DFT results

[DFT (r2SCAN)] Co diffusion along the Σ17 (410)[001] symmetric tilt grain boundary in fcc Cu (remark: this method missed its lab check): segregation energy referenced to the solute's lowest-energy site in bulk Cu (negative values favor segregation) = -0.12 eV
[RPBE on r²SCAN geometries] RuTi (No. 221), dissolved Ga, rich limits set by the pure elements or spontaneous vacancies, ignoring other compounds (remark: the same calculation in r2SCAN missed its lab check; this route is in doubt): equilibrium activation energy Q for diffusion via Ru vacancies in the Ru-rich limit, measured from its lowest-energy site = 8.57 eV, activation energy for Ti-vacancy-mediated diffusion at equilibrium under Ru-rich conditions, referenced to the most stable site = 4.53 eV, activation energy for Ru-vacancy-mediated diffusion at equilibrium under Ti-rich conditions, referenced to the most stable site = 4.85 eV, equilibrium activation energy Q for diffusion via Ti vacancies in the Ti-rich limit, measured from its lowest-energy site = 6.73 eV
[ωB97M-V//ωB97X-D3(BJ)] the reactant complex of the gas-phase ligand exchange Mo(CH2CHCH2)4 + Al(CH3)3 → Mo(CH2CHCH2)3(CH3) + Al(CH2CHCH2)(CH3)2, singlet (remark: not checked against measurements): H_rel (298 K, separated reactants as zero) = -35.3 kJ mol⁻¹
[HSE06 ΔSCF on r²SCAN geometries] HfSiO4 (I41/amd), Al on Si's site next to P on Si's site, charge 0, atom: Al with 4 O at 1.72 to 1.73 Å, part of the defect (remark: such values missed their lab check, which had only other elements): Al 2p core-level binding energy shift relative to substitutional Al on the Si site in charge state -1 = 0.29 eV
[LAK with a full core hole on r²SCAN geometries] a-Ga-Zn-O (cation ratio Ga:Zn = 1:2), O atom (neighbours Ga at 1.90 Å (which has 4 O), Ga at 2.00 Å (5 O), Zn at 2.03 Å (4 O), Zn at 2.09 Å (4 O)), defect-free, quenched sample 4, 1 eV broadening, energy scale calibrated to ZnO's measured peak (remark: not checked against measurements; a learned potential made the glass): O K-edge XAS peak cross-section (1st of 2 peaks) = 1.02 Mb, oxygen K-edge photoabsorption cross section at peak 2 of 2 = 0.94 Mb
[r²SCAN on HSE06 geometries] zircon (ZrSiO4), Y(Zr)-Y(Zr) pair, charge -1, spin 1/2, about Cs symmetry, nucleus: O with 1 Si at 1.60 Å and 2 Zr at 2.15 to 2.30 Å, 2.65 Å from the atom with the most spin, mean of 2 alike: spin density integrated over the atom's Voronoi cell = 0.058 electrons
[r²SCAN on HSE06 geometries] m-hafnium oxide, Sr(Hf)-V(O) pair, charge -1, spin 1/2, on the O site with 3 Hf at a mean 2.08 Å, about C1 symmetry, nucleus: O with 4 Hf at 2.15 to 2.29 Å, 2.15 Å from the atom with the most spin (remark: in a test radical the isotropic part was over 25% off the all-electron value): ¹⁷O hyperfine coupling (Axx + Ayy + Azz)/3 = -25.3 MHz, ¹⁷O anisotropic hfi parameter (A∥ − a)/2 = -2.39 MHz
[HSE06 on r²SCAN geometries] non-crystalline In–Ga–Zn oxide with [In]:[Ga]:[Zn] = 1:4:1, Ga atom (bonded to 4 O at 1.81 to 1.90 Å) (the higher in coupling of 2 such), defect-free, quenched sample 5 (remark: such values missed their lab check; a learned potential made the glass): ⁷¹Ga quadrupolar coupling constant C_Q = 17.7 MHz
[DFT (r2SCAN)] Si on W's site in amorphous W36Si14N50, mean over sites (remark: not checked against measurements; a learned potential made the glass; sites were chosen for an easy hop of the host's atom): Eb(solute–V_W), neighbouring pair, positive for attraction = 0.30 eV
[optB86b-vdW on r²SCAN geometries] V2N (P-31m), Ir on N's site, the lowest of the inequivalent sites, rich limits set by the pure elements or spontaneous vacancies, ignoring other compounds (remark: not checked against measurements): Ir impurity formation energy in the V-rich limit, referenced to bulk Ir = 3.12 eV, Ir impurity formation energy in the N-rich limit, referenced to bulk Ir = 6.40 eV
[RPBE + harmonic transition-state theory on rescaled r²SCAN geometries and vibrations] an extra C atom in amorphous Ti47N33O20, mean over cells, no tunneling (remark: not checked against measurements; a site's energy may be too low, if the glass itself settled; a most stable site has a host atom moved to another place, and a lower one may have been missed; an unconverged hop may be higher; the chain of hops may not join up in DFT; for H in metallic glasses such barriers are mostly above the measured ones; a learned potential made the glass; may be off by several orders of magnitude): decimal logarithm of diffusivity D in m²·s⁻¹ at T = 25 °C = -76.1, decimal logarithm of diffusivity D in m²·s⁻¹ at T = 100 °C = -62.1, decimal logarithm of diffusivity D in m²·s⁻¹ at T = 400 °C = -37.4
[transition-state theory on PBEsol with r²SCAN+rVV10's prefactor] lone Cu adatom on Al(111) with Cu substituting for one in four surface-layer atoms (remark: not checked against measurements; the adatom is partly embedded, or the surface buckles under it; the added element's arrangement is assumed; the prefactor is assumed, and may be tenfold off): exchange frequency per pathway with a surface atom at 25 °C = 2.3e+07 s⁻¹, exchange frequency per pathway with a surface atom at 100 °C = 2.6e+08 s⁻¹, exchange frequency per pathway with a surface atom at 250 °C = 4.3e+09 s⁻¹, exchange frequency per pathway with a surface atom at 400 °C = 2e+10 s⁻¹
[hybrid DFT (HSE06)] hexagonal lanthanum oxide, point defect C(O), net spin 1 μB at charge -1 and 0 μB at charge -2 (remark: such values missed their lab check): reorganisation energy λ for q = -1, starting at the q = -2 equilibrium geometry = 0.73 eV, Huang–Rhys factor on the q = -1 potential energy surface, starting from the q = -2 structure = 21, energy of the effective phonon mode at charge -1, 1D configuration coordinate for the -1/-2 transition = 27 meV, reorganisation energy λ for q = -2, starting at the q = -1 equilibrium geometry = 0.73 eV, Huang–Rhys factor on the q = -2 potential energy surface, starting from the q = -1 structure = 21, energy of the effective phonon mode at charge -2, 1D configuration coordinate for the -1/-2 transition = 27 meV
[DFT (r2SCAN)] a-In-Zn-O (cation ratio In:Zn = 5:1), O atom (bonded to 3 In; 3.78 Å from the defect) at interstitial H (charge -1; as a hydroxyl; nearest metals In at 2.6 Å, In at 2.8 Å, In at 2.8 Å, In at 2.8 Å and In at 2.8 Å) (remark: such values missed their lab check; a learned potential made the glass; it may ionize in a larger cell; metals trap two of the electrons, and in HSE06 such forms are almost never as stable as charge +1; includes a lasting rearrangement of the glass): nuclear quadrupole coupling constant C_Q of ¹⁷O = 4.97 MHz, EFG tensor asymmetry = 0.17
[DFT (r2SCAN)] C interstitial near the Al2O3/4H-SiC(0001) interface, 0.5 Å into the amorphous Al2O3 from interface 2, the C face, (000-1), of 4H-SiC against Al2O3, bonded to 1 C + 3 Si at charge +2, bonded to 2 Al + 1 C + 1 Si at charge -4 (remark: one site in one model; a metastable level in HSE06; includes a wider rearrangement of the stack; its depth differs with its charge; the same calculation in HSE06 missed its lab check): +2/+1 trap level above the valence band edge of 4H-SiC = 0.69 eV, +1/0 trap level above the valence band edge of 4H-SiC = 0.25 eV
[HSE06 on r²SCAN geometries] non-crystalline In–Ga–Zn oxide with [In]:[Ga]:[Zn] = 1:2:1, Zn atom (bonded to 4 O; 3.80 Å from the defect) at an O vacancy with one H 3.5 Å away (charge -1; as H on metal; the missing O was bonded to 1 In and 2 Ga; the metals nearest to the vacant site are In at 1.5 Å, Ga at 1.7 Å, In at 2.6 Å, Ga at 2.9 Å and Ga at 3.2 Å) (remark: such values missed their lab check; a learned potential made the glass; metals trap two of the electrons, and in HSE06 such forms are almost never as stable as charge +1): ⁶⁷Zn quadrupole coupling C_Q (eQV_zz/h) = -13.5 MHz
[HSE06 on r²SCAN geometries] a-In-Ga-O (cation ratio In:Ga = 1:5), Ga atom (bonded to 5 O; 3.74 Å from the defect) at interstitial H (charge -1; as H on metal; nearest metals Ga at 1.7 Å, In at 1.8 Å, Ga at 2.3 Å, In at 2.8 Å and Ga at 3.6 Å) (remark: such values missed their lab check; a learned potential made the glass; usually not the lowest form at this charge): ⁷¹Ga quadrupolar coupling constant C_Q = 20.1 MHz
[r²SCAN + transition-state theory with a kT/h prefactor] SiO2 on Si0.5Ge0.5(001) coherently strained to Si, Si dangling bond (backed by two Si and one Ge, a centre of the Pb family) near the interface, 0.9 Å into the Si0.5Ge0.5 from interface 1, total charge 0, reaction: Si• + H2O → Si-OH + H (remark: one path at one site in one model; the bonds that change differ from those named; the released atom ends up bonded, not free; may include a change elsewhere in the stack; not checked against measurements): log10 of the ZPE-corrected reverse rate constant in s⁻¹ at 125 °C = -0.4, log10 of the ZPE-corrected reverse rate constant in s⁻¹ at 400 °C = 5.3
[DD-RSH-CAM] rutile GeO2 (P42/mnm), As on O's site (remark: an unsure finite-size correction; the host's gap may be too wide; this method missed its lab check): (7+/5+) thermodynamic transition level above the valence band edge = 0.64 eV, (7+/5+) thermodynamic transition level below the conduction band edge = 4.56 eV
[hybrid DFT (HSE06)] baddeleyite (zirconia), Hf(Zr)-Y(Zr) pair, charge +1, spin 1, about C1 symmetry, nucleus: Zr with 7 O at 2.09 to 2.18 Å, 2.18 Å from the atom with the most spin (remark: the sign means little, as η is near 1): ⁹¹Zr quadrupole coupling constant CQ = 22.9 MHz, asymmetry parameter of the electric-field-gradient (EFG) tensor = 0.94
[rev-vdW-DF2] bond scission in HCOOH* to give HCO* and OH* on Ir(211) with a pre-existing CO adlayer of density 9.1 nm⁻², 1.09 nm² cell (remark: not checked against measurements): energy of reaction with all species adsorbed separately = 0.52 eV
[r²SCAN with half a core hole] a-In-Zn-O (cation ratio In:Zn = 1:1), O atom (of a hydroxyl; neighbours In at 2.26 Å (which has 5 O), In at 2.27 Å (6 O), In at 2.37 Å (6 O); H at 0.978 Å; 0.98 Å from the defect) at interstitial H (charge +1; as a hydroxyl; nearest metals In at 2.6 Å, In at 2.7 Å, In at 2.7 Å, In at 2.8 Å and In at 2.9 Å) (remark: such values missed their lab check; a learned potential made the glass): O K-edge onset energy relative to that of the same atom in the defect-free cell = 2.43 eV, defect-induced shift of the same atom's O K-edge absorption centroid = 1.41 eV
[DFT (PBEsol)] hydroxylated (101) face of α-cristobalite SiO2 with 4.9 OH nm⁻² present as single silanols, band of the O-H stretch of OH bonded to Hf (one mode per cell) at the reacting site after the step Hf-O-H* + TiCl4 → Hf-O-TiCl3* + HCl (earlier: HfCl4 binds at O-H and loses Cl as HCl, then H2O replaces the grafted group's Cl with OH, releasing HCl (three times)), 1.6 nm² cell (remark: not checked against measurements; the product may have lower forms; rough, from few k-points): IR intensity per cell summed over both in-plane directions = 170 km/mol
[transition-state theory on rev-vdW-DF2//r²SCAN+rVV10] bare InP(110), reaction SiH3(NiPr2) → SiH3* + NiPr2* (dissociative adsorption), 1.47 nm² cell (remark: r2SCAN+rVV10 missed its lab check on barriers; a lower path may exist): lg(k/s⁻¹), adsorbed state → TS, at 100 °C = -3.0, lg(k/s⁻¹), adsorbed state → TS, at 200 °C = 0.3, lg(k/s⁻¹), adsorbed state → TS, at 300 °C = 2.4, lg(k/s⁻¹), adsorbed state → TS, at 400 °C = 3.9